Sr₂Mg₂AuP₃ (strontium magnesium gold phosphide) in P6₃/mmc, hexagonal / DFT-r2SCAN / atomic volume: 23.2 Å³ per atom